First-principles data

Q: What does HSE06+D3 give for tetragonal CdBe4Te5 (space group I-4)?
A: The computed minimum direct energy gap is 3.22 eV, the computed band-gap energy (incl. SOC) is 2.43 eV, the ρ is 5.61 g/cm^3 and the E_compound − E_competing phases is 26 meV per atom.

Q: What does r²SCAN give for Sc2SbS (space group Pnma)?
A: The formation enthalpy is -1.63 eV atom⁻¹.